Q: What does r2SCAN give for Zr₃Ta₂Ga₃ [P6₃/mcm]?
A: The bare Drude plasma energy is 2.60 eV, the lowest bare plasma energy over all polarisations is 2.29 eV, the energy of the lowest plasmon mode is 17.61 eV, the solar absorptance α_s (opaque) is 46 %, the fraction of daylight transmitted by a 10-nm-thick film is 20 % and the width of the photon-energy range with hyperbolic dispersion is 0.00 eV.

Q: What does r2SCAN give for Hf2ZrNi4Ge4 [Immm]?
A: The bare Drude plasma energy is 2.01 eV, the lowest bare plasma energy over all polarisations is 1.21 eV, the energy of the lowest plasmon mode is 18.59 eV, the solar absorptance α_s (opaque) is 48 %, the fraction of daylight transmitted by a 10-nm-thick film is 23 % and the width of the photon-energy range with hyperbolic dispersion is 0.00 eV.

Q: What does r2SCAN give for Y2Rh3PtIn2 [P3m1]?
A: The bare Drude plasma energy is 3.78 eV, the lowest bare plasma energy over all polarisations is 3.07 eV, the energy of the lowest plasmon mode is 12.07 eV, the −Re(ε)/Im(ε) at a wavelength of 633 nm is 0.30, the solar absorptance α_s (opaque) is 39 % and the fraction of daylight transmitted by a 10-nm-thick film is 27 %.

Q: What does r2SCAN give for Ba₃Mg₃Sn₈ [Immm]?
A: The bare Drude plasma energy is 3.27 eV, the lowest bare plasma energy over all polarisations is 2.19 eV, the energy of the lowest plasmon mode is 11.17 eV, the solar absorptance α_s (opaque) is 46 %, the fraction of daylight transmitted by a 10-nm-thick film is 25 % and the width of the photon-energy range with hyperbolic dispersion is 0.00 eV.